Calculated properties

Crystal, Space group, Case, Theory, Result
ZrMoSi, Pnma, -, vdW-DF, D(E) averaged from about 0.4 eV below to about 0.4 eV above E_F 0.484 states/eV per atom
wurtz-kesterite CoLi2S4Sn, -, "Fe_{Co}, on 1 of 4 sublattice sites", r²SCAN+rVV10, total spin moment m_s of the cell 13 μB; max. atomic spin moment m_s 3.457 μB
MoPt3, "P4/mmm, tetragonal", "neutral Va_{Pt} (next to 12 Pt), cell size N_atoms = 36", HSE06, D(E) averaged from about 0.4 eV below to about 0.4 eV above E_F 0.663 states/eV per atom
SnGe3Te4, Pm, "neutral H interstitial, 32-atom cell", HLE16, theoretical highest occupied to lowest unoccupied eigenvalue gap 0.000 eV